Calculated properties

Within r2SCAN with HSE06 band edges, TaC on an AlSb (110) substrate (remark: this method failed a lab check: a barrier's change between two contacts on one III–V crystal; this method failed a lab check: a barrier's change between two nitrides or other such compounds on Si or Ge) is found to have an Ec − EF at the interface of 0.871 eV and an EF − Ev at the interface of 0.700 eV.